Computed values

Q: What does GGA-PBEsol give for monoclinic Ni3AlAg2Cu9 in Cm, no. 8?
A: The E_f is 0.0 eV/atom.